Computed values

| Formula | Case | Method | Remark | Ge 3d5/2 XPS peak shift in binding energy, referenced to Ge with 4 bonded H neighbours in GeH4 vapour [eV] |
|---|---|---|---|---|
| clean (0001) surface of β-Si3N4 | Ge atom (in GeH3; bonded to 3 H, and to N of the surface) of reacted GeH4 (split into GeH3 (on N and Si) and H (on Si)), surface concentration Γ = 0.67 nm⁻² | HSE06 ΔSCF on r²SCAN+rVV10 geometries | not checked against measurements; the surface is metastable, as it has a lower form; a 3p hole stands in for the 3d one; other products may be lower | 0.56 |